- CuPt-ordered InGaSb2 in R3m, (11-20) surface, 8.9 Å film: DFT (PBEsol) avg. NN distance rNN 2.687 Å, film thickness measured between the outermost atomic centers 7.632 Å, shortest interatomic distance 2.634 Å
- Na3BiSe4 in I-43m, neutral Se-on-Bi antisite, 32-atom cell, from the pure elements: PET-OMat-S+D3(BJ) (machine-learned potential) defect formation energy 1.13 eV
- bcc indium (111) surface, d_slab = 5.5 Å: PET-OMAD-S (machine-learned potential) γ_surf 0.47 J/m2 [experiment: In (I4/mmm): mean surface energy = 0.6 J/m²]
- rhombohedral ordered InAs0.6Sb0.4 (11-20) surface in R3m, d_slab = 4.4 Å: PBE+D3(BJ) electron affinity 3.62 eV
- rhombohedral SnHgCO (11-20) surface in R3m, d_slab = 14.5 Å: r2SCANh theoretical energy band gap 0.82 eV
- tetragonal SiS2 in I-42d, (110) surface, 13.4 Å film: PBE+D3 theoretical energy band gap 2.47 eV
- hexagonal indium monotelluride (InTe) in P6_3/mmc, two-dimensional (2D) nanosheet, 1 ML: PET-OMat-S+D3(BJ) (machine-learned potential) energy of cleavage 0.31 J/m2
- trigonal ordered Sn0.25Si0.75 in P3m1: PET-OMAD-S (machine-learned potential) average volume per atom 23.2 Å³ per atom
- trigonal MoSeTe in P-3m1: PBE+D3(BJ) average volume per atom 21.9 Å³ per atom
- HAlO2 in Pa-3, (001) surface, 9.5 Å film: DFT (PBE) electron affinity 2.65 eV
- monoclinic NiPtGe2 (010) surface in P2_1/m, d_slab = 5.4 Å: DFT (PBEsol) γ_surf 1.53 J/m2
- ε-tantalum mononitride (10-10) surface in P-62m, d_slab = 7.5 Å: DFT-LDA D(E) averaged from about 0.2 eV below to about 0.2 eV above EF 0.366 states/eV per atom
- Pt in Fm-3m: LAK (remark: doubtful) D(E) averaged from about 0.4 eV below to about 0.4 eV above EF 1.435 states/eV per atom
- PdPb2 in I4/mcm, neutral Pd vacancy, 24-atom cell, Pb-rich: DFT (PBEsol) defect formation energy 0.09 eV
- rhombohedral germanium monotelluride (11-20) surface, d_slab = 16.9 Å: DFT (PBE) theoretical energy band gap 0.66 eV [experiment: bulk GeTe (R3m): optical gap = 0.8 eV (crystalline, approximate absorption edge, probably Burstein-shifted above the true gap)]
- tetragonal MoTaGe2Si2 in I4_1md: r2SCAN+SOC D(E) averaged from about 0.4 eV below to about 0.4 eV above EF 0.285 states/eV per atom, mixing energy relative to TaGeSi and MoGeSi in the I4mm structure 19.01 meV atom⁻¹